DFT results

When monoclinic Zn5S3Se2 (#8) is calculated with DFT (PBE), the volume per atom is 21.5 A^3/atom.
When MnS (R-3m) (+1.6% biaxial strain in the (0001) plane) is calculated with revTPSS, the magnetization M is 0.00 μB per atom.
When a 2D form of PdPtAsI (under an in-plane biaxial strain of +2%) is calculated with DFT (PBEsol) (remark: doubtful), the work function φ is 4.93 eV.
When tetragonal Y3Si6N11 (#100) (uniaxial strain ε = -2% along [001]) is calculated with mBJ, the mh* (harmonic average over directions) is 1.764 m₀.